Computed values

Task: estimate the SG4 result for SrMgAuSi2 [I-4m2].
Answer: formation enthalpy -0.53 eV/atom